With r2SCAN+rVV10, we obtain for the band of the Si-Cl stretch of Cl bonded to Si (one mode per cell) at the reacting site after the step HfCl4 → HfCl3* + Cl* on bare buckled-dimer Si(100)-p(2×2) surface (1.2 nm² cell) (remark: the product may have lower forms) an ω_harm of 528 cm^-1.
With r2SCAN+rVV10, we obtain for the band of the Hf-Cl stretch of Cl bonded to Hf (one mode per cell) at the reacting site after the step O-H* + (O)2HfCl2* → (O)3HfCl* + HCl (earlier: HfCl4 binds at O-H and loses Cl as HCl, then the grafted group loses Cl as HCl to another O-H; one surface proton had also moved) on hydroxylated monoclinic HfO2(001), with 7.6 bridging OH per nm² (1.1 nm² cell) (remark: such values missed their lab check in r2SCAN+rVV10; the product may have lower forms) an ω_harm of 373 cm^-1 and a harmonic freq. (deuterated, H → D) of 370 cm^-1.
With r2SCAN+rVV10, we obtain for the band of the antisymmetric Mo-N stretch of NH2 bonded to two Mo (one mode per cell) at the reacting site before the step NH2* → NH* + H* (earlier: NH2 is adsorbed alone) on bare Mo(110) (1.1 nm² cell) (remark: such values missed their lab check in r2SCAN+rVV10) an ω_harm of 336 cm^-1 and a harmonic freq. (deuterated, H → D) of 312 cm^-1.
With rev-vdW-DF2, we obtain for the band of the torsion of OH bonded to Si (one mode per cell) at the reacting site after the step O-HfCl3* + MeNH2 → O-HfCl2(NHMe)* + HCl (earlier: HfCl4 binds at O-H and loses Cl as HCl) on α-cristobalite SiO₂(101) surface with 4.9 single silanol groups per nm² (1.6 nm² cell) (remark: such values missed their lab check in r2SCAN+rVV10; the product may have lower forms) an ω_harm of 844 cm^-1.
With r2SCAN+rVV10, we obtain for the band of the rock of CH2 bonded to C and N (mixed with the rock of CH3 bonded to C; the lower in wavenumber of 2 such; one mode per cell) at the reacting site before the step N-Hf(NH2)(NEtMe)2* + NH3 → N-Hf(NH2)2(NEtMe)* + HNEtMe (earlier: Hf(NEtMe)4 binds at N-H and loses NEtMe as HNEtMe, then NH3 replaces the grafted group's NEtMe with NH2, releasing HNEtMe) on (0001) surface of β-Si₃N₄ bearing 6.0 NH₂ and 6.0 NH per square nanometer (1.5 nm² cell) (remark: such values missed their lab check in r2SCAN+rVV10) an ω_harm of 803 cm^-1 and a harmonic freq. (deuterated, H → D) of 590 cm^-1.
Calculations on an oxygen-on-nitrogen substitution adjacent to the hydrogen interstitial (O_N–Hᵢ) in c-boron nitride (charge 0, C3v symmetry, local vibrational mode: the 2nd highest of 2, a bend or wag of H across its bond to B, 2-fold degenerate) with RPBE at r2SCAN's lattice yield a harmonic vibrational wavenumber of 1875 cm^-1.
With PBEsol at r2SCAN's lattice, we obtain for a magnesium-on-silicon substitution adjacent to a carbon vacancy (Mg_Si–V_C) in 4H-silicon carbide (4H polytype, charge -1, Cs symmetry, local vibrational mode: the 3rd highest of 3, mostly of atoms other than the defect's Mg, in a phonon gap) (remark: its lab check passed, but had no case like this) a harmonic vibrational wavenumber of 671 cm^-1.
Calculations on an arsenic substitutional adjacent to the carbon self-interstitial (As_C–Cᵢ) in diamond (carbon) (charge -1, Cs symmetry, local vibrational mode: the 3rd highest of 5 found about its light atoms, mostly of atoms other than the defect's C) with PBEsol at r2SCAN's lattice (remark: the defect has a further local mode, which wasn't calculated) yield a harmonic vibrational wavenumber of 1450 cm^-1.
Calculations on the hydrogen interstitial (Hᵢ) in rhombohedral perovskite LAO (charge -1, Ci symmetry, local vibrational mode: the 3rd highest of 3) with HSE06 at r2SCAN's lattice yield a harmonic vibrational frequency (80-site supercell, single k-point) of 1099 cm^-1.
Calculations on the band of the bend of CH bonded to two C and Ru (mixed with the C-C stretch of CH bonded to two C and Ru; the 4th highest in wavenumber of 7 such; one mode per cell) at the reacting site after the step RuCp2 → C10H9Ru* + H* (RuCp2 dissociates at a C-H bond of a ring) on iridium(111) carrying a quarter monolayer of oxygen in fcc hollows, (2×2) (1.0 nm² cell) with PBEsol (remark: such values missed their lab check in r2SCAN+rVV10; the product may have lower forms) yield an ω_harm of 1161 cm^-1.
Calculations on a fluorine-on-oxygen substitution adjacent to a sodium-on-zinc substitution (F_O–Na_Zn) in B4 zinc oxide (charge 0, Cs symmetry, local vibrational mode: the highest of 2, shared by the defect's F and Na, in a phonon gap) with RPBE at r2SCAN's lattice (remark: its lab check passed, but had no case like this) yield a harmonic vibrational wavenumber of 343 cm^-1.
Calculations on the band of the antisymmetric deformation of CH3 bonded to N (mixed with the antisymmetric deformation of CH3 bonded to Si; 4 modes per cell) at the reacting site after the step SiMe3(NMe2) → SiMe3* + NMe2* on bare MgO(100) (1.4 nm² cell) with HSE06-D3(BJ) (remark: such values missed their lab check in r2SCAN+rVV10; the product may have lower forms) yield a harmonic freq. (intensity-weighted avg.) of 1502 cm^-1.
Calculations on the band of the skeletal bend at CH bonded to two C (mixed with the C-C stretch of CH bonded to two C; bend of CH bonded to two C; the highest in wavenumber of 4 such; one mode per cell) at the reacting site after the step O-H* + SiPh(OMe)3 → O-SiPh(OMe)2* + MeOH on α-Al₂O₃(0001) (hydroxylated, bridging OH: 15.3 nm⁻²) (1.4 nm² cell) with rev-vdW-DF2 (remark: such values missed their lab check in r2SCAN+rVV10; the product may have lower forms) yield an ω_harm of 1026 cm^-1.
With RPBE at r2SCAN's lattice, we obtain for Si on La's site in hexagonal La2O3 (P-3m1) (charge -1, Cs symmetry, local vibrational mode: the 2nd highest of 2) (remark: its lab check passed, but had no case like this; the structure may be metastable in r2SCAN) a harmonic vibrational wavenumber of 632 cm^-1.
With r2SCAN, we obtain for a carbon-on-arsenic substitution adjacent to the hydrogen interstitial (C_As–Hᵢ) in zincblende aluminum arsenide (F4̄3m) (charge -2, C2v symmetry, local vibrational mode: the 11th highest of 14, mostly of atoms other than the defect's H and C, in a phonon gap) (remark: its lab check passed, but had no case like this) a harmonic vibrational wavenumber of 284 cm^-1.
Calculations on the band of the symmetric B-Cl stretch of Cl bonded to B and Ru (mixed with the Ru-B stretch of B bonded to two Cl and three Ru; one mode per cell) at the reacting site after the step BCl3 → BCl2* + Cl* on bare Ru(0001) (1.0 nm² cell) with rev-vdW-DF2 (remark: such values missed their lab check in r2SCAN+rVV10; the product may have lower forms) yield an ω_harm of 299 cm^-1.